Relaxed structures from a DFT study of interstitial H near the interface of Hf0.5Zr0.5O2/SiO2 on Si(001)

They can include metastable forms and reference structures, such as a clean host or a free molecule. Learned potentials proposed many of the starting structures, and made any amorphous part.

A periodic cell (H5Hf17O130Si122Zr16, charge -1), relaxed in HSE06:
290
Lattice="10.8885 0 0 0 10.8885 0 1.0861 -0.355 38.0228" pbc="T T T"
O 2.865 2.716 0.193
O 8.327 8.11 0.246
Si 4.04 3.842 0.299
Si 9.473 9.258 0.27
Si 1.603 1.717 0.433
Si 2.016 7.045 0.374
Si 4.115 9.386 0.443
Si 7.21 6.965 0.51
Si 7.515 1.791 0.585
Si 9.185 3.566 0.634
Si 0.253 8.138 1.549
Si 2.837 0.046 1.637
Si 8.494 0.01 1.722
Si 5.681 2.775 1.671
Si 3.034 5.456 1.723
Si 8.314 5.378 1.816
Si 5.643 8.186 1.759
Si 0.11 2.75 1.868
Si 4.281 1.373 2.993
Si 9.796 6.788 3.005
Si 1.536 9.521 3.009
Si 1.569 4.151 3.076
Si 4.347 6.793 3.137
Si 7.045 9.566 3.056
Si 9.789 1.283 3.204
Si 6.932 4.097 3.174
Si 5.639 0.019 4.392
Si 2.935 2.735 4.385
Si 8.356 2.698 4.447
Si 0.222 5.481 4.446
Si 2.919 8.181 4.393
Si 8.414 8.159 4.375
Si 5.649 5.46 4.545
Si 0.263 10.826 4.503
Si 1.613 1.366 5.793
Si 6.988 1.356 5.789
Si 4.256 4.075 5.812
Si 9.74 4.084 5.779
Si 1.575 6.838 5.788
Si 7.065 6.83 5.81
Si 4.293 9.535 5.768
Si 9.741 9.489 5.804
Si 8.368 -0.01 7.119
Si 0.219 2.721 7.136
Si 5.642 2.722 7.144
Si 2.915 5.466 7.142
Si 5.669 8.185 7.142
Si 2.958 0.011 7.162
Si 8.399 5.442 7.166
Si 0.212 8.151 7.169
Si 4.319 1.373 8.529
Si 9.722 1.355 8.48
Si 1.565 4.108 8.495
Si 7.005 4.075 8.501
Si 4.3 6.804 8.496
Si 9.75 6.799 8.541
Si 1.577 9.523 8.502
Si 7.033 9.541 8.508
Si 11.063 -0.027 9.83
Si 2.958 2.779 9.838
Si 5.699 0.019 9.873
Si 8.352 2.7 9.855
Si 5.653 5.439 9.861
Si 11.102 5.434 9.89
Si 2.958 8.177 9.86
Si 8.373 8.17 9.877
Si 1.566 1.375 11.075
Si 9.686 4.076 11.2
Si 1.591 6.816 11.217
Si 6.993 6.81 11.22
Si 4.359 9.532 11.205
Si 7.03 1.353 11.292
Si 4.321 4.099 11.273
Si 9.711 9.531 11.265
Si 2.973 0.086 12.406
Si 11.063 2.645 12.436
Si 2.972 5.513 12.603
Si 8.339 5.456 12.574
Si 5.688 8.174 12.632
Si 11.114 8.167 12.575
Si 8.334 -0.048 12.695
Si 5.678 2.726 12.66
Si 1.534 4.039 13.702
Si 1.674 9.601 13.741
Si 4.281 1.313 13.94
Si 9.785 1.313 13.932
Si 9.736 6.809 13.925
Si 7.009 4.123 14.029
Si 4.264 6.913 14.048
Si 7.011 9.469 14.153
Si 2.62 2.524 15.074
Si 10.938 5.175 15.064
Si 0.564 0.172 15.164
Si 8.719 2.962 15.182
Si 3.289 8.768 15.21
Si 5.103 10.392 15.229
Si 5.85 5.763 15.333
Si 8.253 7.836 15.465
O 1.564 1.389 15.577
O 9.839 4.077 15.638
O 7.066 6.763 15.754
H 0.832 5.79 16.155
O 3.004 3.344 16.415
O 8.157 2.201 16.505
H 5.381 -0.074 16.63
O 11.233 10.245 16.565
O 5.108 5.426 16.738
O 2.509 8.645 16.671
O 8.941 8.085 16.934
Si 1.317 9.359 17.541
O 6.474 3.583 17.876
Si 7.847 2.734 18.008
Si 2.564 3.385 17.977
O 10.055 5.919 18.001
O 1.056 4 18.128
Si 5.304 4.661 18.148
Si 9.809 7.508 18.199
O 11.251 8.242 18.205
O 9.213 3.49 18.47
O 2.636 1.896 18.56
O 3.818 4.199 18.629
Si 10.481 4.505 18.695
O 2.021 10.249 18.685
O 7.431 1.518 18.945
O 5.906 5.576 19.329
Si 2.066 0.749 19.537
O 9.028 7.763 19.608
O 11.426 1.183 19.869
O 6.606 10.12 19.964
Si 7.489 0.576 20.252
O 10.646 4.728 20.267
O 9.078 0.235 20.404
O 2.93 0.631 20.88
Si 6.341 5.219 20.859
Si 10.348 0.983 21.035
O 7.78 4.551 21.092
Si 9.219 7.99 21.214
Hf 6 8.834 21.317
O 5.251 4.178 21.486
O 6.337 6.692 21.541
O 7.043 1.293 21.611
O 10.415 8.921 21.569
O 3.272 5.801 21.726
O 10.002 2.377 21.836
Zr 9.635 4.432 21.897
O 4.154 8.282 21.928
O 7.874 8.575 21.997
O 9.309 6.59 22.065
O 2.822 3.199 22.225
O 1.567 7.705 22.217
O 10.983 0.253 22.335
Si 3.877 4.404 22.272
Si 3.039 7.227 22.434
O 5.568 10.239 22.646
Hf 3.086 1.095 22.813
Zr 0.703 9.262 23.148
O 11.22 4.801 23.195
O 2.604 10.001 23.261
Zr 7.583 6.736 23.38
Hf 6.785 0.882 23.547
O 4.858 1.891 23.611
H 8.61 0.088 23.686
O 1.468 1.835 23.673
O 6.431 5.104 23.846
Hf 10.278 1.484 23.917
O 8.381 2.415 23.898
O 3.817 4.62 23.919
O 8.815 5.049 23.992
O 3.363 7.237 24.099
O 5.881 7.675 24.14
Hf 1.782 3.811 24.202
Zr 4.455 9.269 24.171
O 11.494 7.874 24.724
Zr 10.438 6.094 24.768
O 8.743 7.552 24.836
O 10.797 10.653 24.835
Hf 5.019 5.971 25.035
O 6.13 10.252 25.015
O 3.604 0.35 25.127
Zr 7.492 3.773 25.086
O 10.964 3.034 25.289
O 6.658 1.752 25.524
O 1.373 5.497 25.493
Zr 4.568 2.207 25.664
O 2.698 2.988 25.896
O 5.55 4.061 25.994
Hf 2.152 7.348 26.074
O 3.699 8.798 26.083
O 6.732 6.275 26.363
O 9.776 6.032 26.645
O 3.754 6.081 26.583
O 8.645 9.797 26.58
Zr 6.851 -0.196 26.806
Hf 8.311 7.633 26.83
Hf 10.561 10.465 26.834
O 1.474 0.806 27.027
O 7.97 3.788 27.023
O 1.288 9.14 26.962
Zr 3.047 10.512 26.967
O 9.932 1.485 27.133
Hf 0.918 2.737 27.156
O 4.746 0.934 27.359
O 6.559 8.836 27.631
Zr 6.504 4.964 27.97
O 1.862 6.866 28.11
O 9.973 7.947 28.091
O 7.27 1.185 28.253
O 10.4 3.948 28.26
O 2.25 3.762 28.371
Hf 8.878 2.543 28.457
Zr 3.35 5.479 28.548
O 4.907 3.724 28.564
O 8.033 6.205 28.622
Hf 9.967 5.896 28.786
O 5.191 6.45 28.916
O 2.784 9.691 28.969
O 10.622 10.341 28.954
Zr 0.831 8.537 29.054
Zr 5.597 1.922 29.243
Hf 5.784 8.366 29.45
O 0.882 1.898 29.498
O 7.289 3.488 29.503
O 5.396 10.48 29.692
O 3.728 1.511 29.951
O 11.047 6.961 30.202
Hf 2.351 2.974 30.265
O 9.226 1.874 30.357
O 2.869 5.114 30.442
O 7.378 8.237 30.471
Hf 3.61 10.373 30.591
Zr 10.874 0.498 30.662
O 9.554 4.643 30.849
O 4.447 8.502 30.999
O 0.91 9.369 30.983
O 5.852 2.492 31.338
Zr 7.923 3.245 31.48
O 1.982 0.851 31.697
O 1.076 3.691 31.759
Si 7.718 8.437 32.029
O 3.524 3.397 32.133
Si 10.595 4.496 32.058
O 7.094 4.947 32.191
Hf 11.164 7.867 32.208
O 2.412 7.222 32.343
O 9.178 7.885 32.299
O 9.886 0.127 32.395
O 7.468 9.981 32.416
Zr 2.522 5.192 32.537
Si 4.836 2.609 32.6
O 11.24 5.822 32.704
O 7.818 1.735 32.759
O 3.241 9.851 32.803
O 6.53 7.616 32.868
Si 8.415 0.27 33.028
O 4.265 1.143 33.017
Hf 4.078 7.968 33.026
Si 2.764 0.482 33.084
O 4.76 5.972 33.055
O 9.814 3.597 33.198
Si 6.404 5.966 33.195
O 5.428 3.326 33.947
O 11.206 8.705 34.024
O 1.94 0.788 34.409
O 2.449 5.234 34.507
O 7.209 5.856 34.615
O 8.266 0.076 34.654
Si 10.012 3.442 34.841
O 3.439 7.648 34.909
O 11.531 2.886 35.215
O 8.827 2.508 35.381
O 9.648 4.907 35.414
O 9.286 7.46 35.365
Si 1.973 1.946 35.545
O 3.499 2.536 35.459
Si 5.121 2.801 35.466
Si 2.473 6.487 35.521
Si 10.779 8.139 35.453
O 6.22 1.592 35.625
Si 8.504 6.061 35.577
Si 7.828 1.256 35.657
O 11.858 7.005 35.852
O 5.442 3.797 36.726
O 10.812 9.221 36.704
O 1.89 1.247 37.012
O 2.905 5.912 36.989
O 7.877 6.005 37.08
O 8.155 0.798 37.167
H 10.757 3.638 37.332
H 5.851 9.606 37.259
O 4.114 7.904 38.002

A periodic cell (H5Hf17O130Si122Zr16, charge -1), relaxed in HSE06:
290
Lattice="10.8885 0 0 0 10.8885 0 1.0861 -0.355 38.0228" pbc="T T T"
O 2.862 2.717 0.196
O 8.326 8.108 0.247
Si 4.041 3.84 0.295
Si 9.473 9.256 0.272
Si 1.603 1.716 0.436
Si 2.021 7.05 0.373
Si 7.208 6.963 0.503
Si 4.119 9.394 0.451
Si 7.514 1.786 0.584
Si 9.183 3.562 0.635
Si 2.835 0.049 1.645
Si 0.253 8.136 1.55
Si 8.493 0.007 1.725
Si 5.68 2.772 1.67
Si 3.034 5.456 1.721
Si 8.31 5.376 1.813
Si 5.643 8.184 1.761
Si 0.108 2.748 1.871
Si 4.28 1.374 2.998
Si 9.793 6.786 3.005
Si 1.534 9.519 3.014
Si 1.568 4.151 3.077
Si 4.346 6.792 3.138
Si 7.044 9.564 3.06
Si 9.787 1.282 3.208
Si 6.93 4.095 3.174
Si 5.637 0.017 4.396
Si 2.933 2.735 4.389
Si 0.219 5.479 4.448
Si 2.917 8.178 4.397
Si 8.412 8.156 4.379
Si 8.353 2.696 4.45
Si 5.647 5.458 4.547
Si 0.26 10.824 4.507
Si 1.61 1.364 5.797
Si 6.985 1.354 5.794
Si 4.253 4.074 5.817
Si 9.738 4.082 5.783
Si 1.571 6.835 5.792
Si 7.063 6.828 5.814
Si 4.29 9.533 5.773
Si 9.738 9.487 5.809
Si 8.364 -0.013 7.125
Si 0.216 2.718 7.141
Si 5.638 2.72 7.149
Si 2.911 5.463 7.147
Si 5.665 8.182 7.147
Si 2.955 0.009 7.167
Si 8.396 5.439 7.171
Si 0.209 8.148 7.174
Si 4.315 1.371 8.535
Si 9.718 1.352 8.486
Si 1.561 4.105 8.503
Si 7.001 4.073 8.507
Si 4.296 6.801 8.502
Si 9.746 6.796 8.547
Si 1.573 9.52 8.507
Si 7.029 9.538 8.515
Si 11.058 -0.031 9.837
Si 2.953 2.775 9.848
Si 5.694 0.017 9.879
Si 8.348 2.697 9.861
Si 5.649 5.436 9.868
Si 11.097 5.431 9.897
Si 2.953 8.174 9.865
Si 8.368 8.166 9.887
Si 1.558 1.371 11.085
Si 9.682 4.072 11.21
Si 1.586 6.812 11.224
Si 6.988 6.804 11.23
Si 4.353 9.529 11.21
Si 7.026 1.351 11.299
Si 4.317 4.097 11.282
Si 9.707 9.527 11.274
Si 2.965 0.079 12.414
Si 11.056 2.641 12.448
Si 8.333 5.447 12.586
Si 2.966 5.51 12.612
Si 5.681 8.172 12.637
Si 11.109 8.162 12.584
Si 8.33 -0.05 12.703
Si 5.675 2.723 12.669
Si 1.529 4.035 13.713
Si 1.667 9.597 13.754
Si 4.276 1.308 13.943
Si 9.777 1.31 13.947
Si 9.729 6.803 13.934
Si 7.005 4.114 14.048
Si 4.256 6.915 14.055
Si 7.004 9.466 14.157
Si 2.62 2.518 15.081
Si 10.93 5.168 15.074
Si 0.558 0.171 15.176
Si 8.713 2.951 15.212
Si 3.282 8.77 15.226
Si 5.099 10.391 15.236
Si 5.844 5.765 15.335
Si 8.246 7.836 15.469
O 1.56 1.387 15.585
O 9.835 4.07 15.657
O 7.061 6.761 15.763
H 0.83 5.788 16.159
O 3.018 3.326 16.425
O 8.165 2.19 16.544
H 5.38 -0.072 16.636
O 11.227 10.252 16.582
O 5.092 5.433 16.737
O 2.508 8.659 16.692
O 8.932 8.096 16.938
Si 1.31 9.368 17.561
O 6.479 3.603 17.867
Si 7.843 2.746 18.039
Si 2.568 3.381 17.984
O 10.045 5.926 17.986
O 1.056 3.995 18.112
Si 5.3 4.67 18.145
Si 9.8 7.514 18.2
O 11.243 8.247 18.216
O 9.215 3.497 18.496
O 2.642 1.898 18.586
O 3.818 4.204 18.634
Si 10.488 4.517 18.682
O 2.004 10.258 18.712
O 7.39 1.568 19.014
O 5.906 5.591 19.321
Si 2.08 0.754 19.571
O 9.015 7.764 19.611
O 0.572 1.212 19.944
O 6.619 10.119 19.981
O 10.682 4.774 20.246
Si 7.505 0.571 20.278
O 9.106 0.275 20.37
Si 6.359 5.234 20.844
O 2.958 0.619 20.904
Si 10.34 1.028 21.069
O 7.801 4.572 21.075
Si 9.214 8.012 21.214
Hf 5.995 8.83 21.331
O 5.274 4.193 21.481
O 6.355 6.707 21.527
O 10.416 8.946 21.544
O 7.119 1.206 21.696
O 3.263 5.791 21.716
O 10.013 2.435 21.853
Zr 9.671 4.476 21.872
O 4.136 8.273 21.903
O 7.88 8.607 22.017
O 9.311 6.616 22.072
O 2.853 3.193 22.215
O 1.549 7.705 22.212
Si 3.894 4.406 22.26
O 10.872 0.273 22.4
Si 3.021 7.219 22.417
O 5.542 10.218 22.674
Hf 3.091 1.106 22.84
O 11.242 4.83 23.184
Zr 0.679 9.261 23.151
O 2.566 10.008 23.255
Zr 7.585 6.721 23.384
Hf 6.673 0.855 23.609
O 4.867 1.891 23.611
O 1.478 1.889 23.676
O 8.392 2.284 23.935
O 3.837 4.623 23.91
O 6.439 5.097 23.851
Hf 10.354 1.576 23.999
O 8.828 4.996 23.97
O 3.347 7.229 24.084
O 5.874 7.673 24.112
Hf 1.807 3.874 24.208
Zr 4.391 9.233 24.163
H 8.105 0.027 24.726
O 11.469 7.887 24.723
O 10.756 -0.2 24.816
Zr 10.422 6.085 24.783
O 8.732 7.497 24.847
Hf 5.028 5.98 25.048
O 3.505 0.431 25.113
Zr 7.483 3.73 25.064
O 5.89 10.251 25.114
O 10.977 3.1 25.308
O 6.579 1.787 25.543
O 1.381 5.524 25.479
Zr 4.512 2.247 25.71
O 2.666 3.062 25.917
O 5.546 4.083 25.995
Hf 2.141 7.355 26.089
O 3.659 8.811 26.067
O 6.719 6.295 26.377
Zr 7.122 -0.168 26.566
O 3.75 6.093 26.577
O 8.813 9.627 26.598
O 9.812 6.013 26.668
Hf 10.622 10.473 26.836
Hf 8.342 7.585 26.879
O 1.477 0.834 27.025
O 7.965 3.783 26.987
O 1.286 9.135 26.972
Zr 3.067 10.548 26.965
O 9.886 1.469 27.064
Hf 0.925 2.766 27.196
O 4.58 1.082 27.401
O 6.651 8.908 27.591
Zr 6.497 4.963 27.962
O 1.894 6.886 28.123
O 7.235 1.142 28.165
O 9.987 7.863 28.195
O 10.37 3.91 28.268
Hf 8.839 2.501 28.42
O 2.23 3.806 28.39
O 4.895 3.768 28.577
Zr 3.388 5.508 28.572
O 8.04 6.158 28.638
Hf 9.975 5.854 28.858
O 5.212 6.507 28.887
O 10.626 10.335 28.943
O 2.783 9.715 28.966
Zr 0.834 8.51 29.072
Zr 5.577 1.886 29.205
Hf 5.816 8.447 29.375
O 0.896 1.9 29.482
O 7.275 3.444 29.47
O 5.389 10.536 29.677
O 3.725 1.531 29.986
O 11.111 6.909 30.244
O 9.218 1.858 30.322
Hf 2.357 2.991 30.269
O 7.389 8.276 30.428
O 2.905 5.122 30.456
Zr 10.877 0.495 30.65
Hf 3.607 10.386 30.593
O 9.557 4.647 30.856
O 4.481 8.537 30.976
O 0.897 9.362 30.984
O 5.849 2.489 31.327
Zr 7.909 3.224 31.455
O 1.966 0.845 31.7
O 1.076 3.707 31.749
Si 7.725 8.439 31.991
O 3.516 3.392 32.146
Si 10.594 4.502 32.072
O 7.102 4.931 32.176
Hf 11.172 7.858 32.215
O 2.424 7.221 32.332
O 9.183 7.879 32.261
O 9.89 0.133 32.383
O 7.475 9.975 32.41
Zr 2.528 5.193 32.544
Si 4.834 2.599 32.591
O 7.82 1.729 32.745
O 11.237 5.817 32.741
O 6.543 7.605 32.825
O 3.231 9.843 32.794
Si 8.42 0.265 33.019
O 4.259 1.132 33.005
O 4.773 5.969 33.041
Hf 4.1 7.969 32.99
Si 2.756 0.473 33.083
O 9.821 3.586 33.2
Si 6.416 5.961 33.172
O 5.431 3.311 33.941
O 11.202 8.717 34.023
O 1.94 0.78 34.413
O 2.472 5.241 34.511
O 8.272 0.075 34.647
O 7.225 5.862 34.594
Si 10.017 3.437 34.843
O 3.469 7.656 34.887
O 11.537 2.882 35.218
O 8.831 2.503 35.383
O 9.652 4.901 35.416
O 9.301 7.455 35.364
Si 1.977 1.939 35.547
O 3.503 2.526 35.459
Si 5.125 2.793 35.461
Si 2.501 6.505 35.512
Si 10.79 8.143 35.453
O 6.225 1.584 35.624
Si 8.511 6.061 35.569
Si 7.833 1.25 35.655
O 11.885 7.023 35.844
O 5.445 3.789 36.722
O 10.815 9.222 36.709
O 1.892 1.243 37.015
O 2.926 5.927 36.983
O 7.876 6.009 37.07
O 8.159 0.79 37.166
H 10.758 3.633 37.334
H 5.855 9.616 37.269
O 4.114 7.916 38.01

A periodic cell (H4Hf17O130Si122Zr16), relaxed in r2SCAN:
289
Lattice="10.8885 0 0 0 10.8885 0 1.0861 -0.355 38.0228" pbc="T T T"
O 2.859 2.727 0.113
O 8.323 8.1 0.192
Si 4.035 3.857 0.259
Si 9.464 9.259 0.274
Si 1.607 1.721 0.411
Si 2.015 7.043 0.384
Si 4.115 9.379 0.404
Si 7.209 6.955 0.496
Si 7.518 1.793 0.583
Si 9.194 3.573 0.597
Si 0.255 8.146 1.542
Si 2.847 0.049 1.603
Si 5.681 2.793 1.641
Si 8.499 0.017 1.721
Si 3.048 5.459 1.716
Si 5.646 8.192 1.733
Si 0.119 2.763 1.842
Si 8.329 5.38 1.794
Si 4.286 1.383 2.965
Si 9.801 6.794 2.995
Si 1.548 9.534 2.99
Si 7.045 9.57 3.042
Si 1.576 4.157 3.062
Si 4.361 6.803 3.122
Si 9.804 1.297 3.189
Si 6.94 4.106 3.151
Si 5.647 0.034 4.374
Si 2.946 2.743 4.369
Si 8.367 2.711 4.43
Si 0.235 5.494 4.434
Si 2.932 8.194 4.376
Si 8.421 8.17 4.364
Si 5.667 5.473 4.529
Si 0.28 10.842 4.487
Si 1.627 1.379 5.783
Si 7.001 1.37 5.772
Si 4.27 4.088 5.793
Si 9.751 4.097 5.765
Si 7.078 6.843 5.801
Si 1.589 6.854 5.773
Si 4.303 9.55 5.753
Si 9.756 9.505 5.786
Si 8.386 0.009 7.103
Si 0.234 2.739 7.122
Si 5.658 2.738 7.128
Si 2.934 5.485 7.126
Si 5.683 8.203 7.129
Si 2.974 0.026 7.152
Si 8.416 5.458 7.156
Si 0.23 8.17 7.154
Si 4.338 1.387 8.516
Si 9.738 1.374 8.469
Si 1.584 4.129 8.478
Si 7.019 4.093 8.488
Si 4.317 6.824 8.487
Si 9.77 6.819 8.527
Si 1.593 9.541 8.493
Si 7.052 9.561 8.491
Si 11.083 -0.004 9.823
Si 8.367 2.721 9.844
Si 2.979 2.8 9.82
Si 5.723 0.036 9.861
Si 5.675 5.46 9.853
Si 11.126 5.457 9.875
Si 2.978 8.2 9.854
Si 8.396 8.196 9.86
Si 1.588 1.404 11.063
Si 9.706 4.102 11.182
Si 1.612 6.837 11.209
Si 7.022 6.837 11.205
Si 4.387 9.554 11.2
Si 7.049 1.373 11.284
Si 4.34 4.116 11.259
Si 9.728 9.555 11.255
Si 3.01 0.128 12.393
Si 11.078 2.675 12.422
Si 2.994 5.526 12.592
Si 8.374 5.493 12.56
Si 5.721 8.19 12.628
Si 11.136 8.195 12.563
Si 8.355 -0.023 12.692
Si 5.698 2.748 12.653
Si 1.542 4.068 13.694
Si 1.708 9.634 13.705
Si 9.808 1.345 13.923
Si 9.766 6.841 13.929
Si 4.301 1.351 13.956
Si 7.042 4.153 14
Si 4.302 6.905 14.037
Si 7.034 9.496 14.158
Si 0.596 0.199 15.133
Si 2.624 2.567 15.076
Si 10.965 5.21 15.078
Si 8.745 3.009 15.162
Si 3.319 8.764 15.155
Si 5.116 10.411 15.232
Si 5.89 5.763 15.338
Si 8.277 7.859 15.468
O 1.589 1.411 15.604
O 9.862 4.114 15.658
O 7.088 6.784 15.773
H 0.847 5.819 16.185
O 2.97 3.459 16.391
O 8.138 2.275 16.48
O 11.238 10.217 16.505
H 5.379 -0.076 16.644
O 2.512 8.571 16.595
O 5.194 5.372 16.757
O 8.965 8.094 16.948
Si 1.341 9.323 17.449
Si 7.897 2.733 18.013
Si 2.566 3.444 17.962
O 6.481 3.521 18.044
O 10.05 5.938 18.107
O 1.074 4.052 18.213
Si 5.333 4.646 18.19
Si 9.843 7.535 18.208
O 11.3 8.236 18.189
O 2.65 1.913 18.442
O 9.244 3.499 18.491
O 2.094 10.233 18.547
O 3.829 4.216 18.654
Si 10.488 4.52 18.793
O 7.628 1.418 18.873
Si 2.084 0.736 19.369
O 5.904 5.606 19.367
O 9.105 7.899 19.625
O 11.428 1.135 19.721
O 6.678 10.129 19.949
Si 7.572 0.583 20.236
O 10.608 4.681 20.378
O 9.136 0.198 20.561
O 2.952 0.606 20.716
Si 6.337 5.247 20.898
Si 10.48 0.963 21.001
O 7.765 4.566 21.147
Si 9.266 8.055 21.231
Hf 6.027 8.823 21.238
O 6.997 1.397 21.503
O 5.235 4.199 21.521
O 6.312 6.738 21.567
O 10.391 9.019 21.748
O 10.133 2.34 21.81
O 3.298 5.876 21.883
Zr 9.572 4.396 22.038
O 9.322 6.638 22.034
O 4.171 8.386 22.038
O 7.879 8.617 21.976
O 11.403 0.345 22.234
O 2.78 3.257 22.211
Si 3.87 4.426 22.313
O 1.59 7.794 22.376
Hf 2.707 1.128 22.615
Si 3.067 7.315 22.553
O 5.783 10.171 22.663
O 11.239 4.906 23.274
Zr 0.698 9.364 23.291
Hf 6.915 0.867 23.416
Zr 7.643 6.909 23.396
O 2.662 10.129 23.516
O 8.705 0.296 23.678
O 8.731 2.94 23.738
O 1.389 1.992 23.814
O 6.429 5.252 23.79
O 4.274 1.391 23.86
Hf 10.245 1.599 23.899
O 3.893 4.536 23.993
O 8.841 5.331 24.02
Zr 4.564 9.383 24.136
O 3.429 7.332 24.216
Hf 1.767 3.915 24.287
O 5.936 7.803 24.297
O 6.523 2.26 24.842
Zr 10.53 6.205 24.832
O 10.923 -0.169 24.885
O 8.86 7.719 24.87
O 11.556 8.012 24.904
Zr 7.566 4.013 25.022
Hf 5.054 6.056 25.059
O 6.072 10.494 25.143
O 10.962 3.23 25.423
Zr 4.556 2.458 25.563
O 1.508 5.654 25.559
O 2.681 3.082 25.977
O 5.514 4.223 26.068
O 3.726 9.22 26.146
Hf 2.243 7.511 26.172
O 6.91 6.178 26.267
O 9.784 5.978 26.672
O 3.911 6.357 26.696
O 8.586 9.816 26.715
Hf 8.371 7.619 26.828
Hf 10.561 10.437 26.819
O 7.908 3.667 27.01
Zr 6.643 10.44 27.018
O 1.63 0.822 27.061
O 4.695 1.089 27.12
O 9.99 1.455 27.115
Hf 0.912 2.728 27.181
O 1.342 9.18 27.166
Zr 3.102 10.532 27.537
O 6.582 8.508 27.592
Zr 6.519 4.943 27.936
O 9.94 7.89 28.14
O 7.194 1.125 28.193
O 1.886 6.902 28.185
O 10.345 3.879 28.308
Hf 8.854 2.468 28.411
O 2.183 3.766 28.433
O 4.834 3.727 28.488
Zr 3.296 5.465 28.565
O 8.001 6.159 28.666
Hf 9.923 5.809 28.842
O 5.192 6.315 29.041
O 5.086 10.167 29.023
O 10.536 10.339 28.962
Zr 5.568 2.039 29.119
Zr 11.581 8.493 29.169
Hf 5.797 8.167 29.439
O 2.513 9.717 29.353
O 0.856 1.848 29.516
O 7.239 3.453 29.456
O 3.741 1.401 29.823
O 9.142 1.821 30.334
Hf 2.323 2.898 30.281
O 11.005 6.834 30.256
O 2.922 5.055 30.472
O 7.407 8.26 30.46
Zr 10.802 0.452 30.695
Hf 3.713 10.367 30.701
O 9.508 4.601 30.842
O 4.608 8.582 31.063
O 11.47 9.306 31.094
O 5.784 2.434 31.252
Zr 7.879 3.191 31.471
O 1.991 0.774 31.654
O 1.035 3.63 31.726
Si 7.671 8.395 32.047
Si 10.551 4.429 32.052
O 3.463 3.27 32.153
O 7.034 4.903 32.152
O 2.399 7.166 32.308
Hf 11.071 7.771 32.297
O 9.092 7.774 32.38
O 7.433 9.949 32.413
O 9.832 0.202 32.467
Si 4.817 2.514 32.566
Zr 2.499 5.121 32.559
O 7.676 1.694 32.761
O 11.207 5.723 32.755
O 6.462 7.565 32.85
O 3.152 9.759 32.793
O 4.27 0.992 32.878
Si 8.342 0.257 33.06
Si 2.719 0.406 33.076
O 4.715 5.897 33.067
Hf 4.041 7.891 33.067
O 9.743 3.51 33.158
Si 6.367 5.91 33.188
O 5.415 3.229 33.9
O 11.183 8.684 34.049
O 1.918 0.75 34.392
O 2.426 5.188 34.527
O 7.184 5.807 34.594
O 8.181 0.036 34.673
Si 9.959 3.393 34.817
O 3.394 7.602 34.919
O 11.489 2.843 35.156
O 3.463 2.516 35.386
O 8.762 2.476 35.363
O 9.624 4.876 35.356
O 9.252 7.435 35.354
Si 1.939 1.926 35.525
Si 5.087 2.779 35.452
Si 10.743 8.115 35.483
Si 8.48 6.027 35.567
Si 2.429 6.437 35.555
Si 7.772 1.222 35.687
O 6.161 1.554 35.652
O 11.811 6.956 35.856
O 5.414 3.821 36.665
O 10.806 9.222 36.698
O 1.87 1.239 36.989
O 2.878 5.874 37.01
O 7.866 5.965 37.069
O 8.137 0.764 37.179
H 5.845 9.588 37.209
H 10.758 3.641 37.288
O 4.114 7.889 37.953
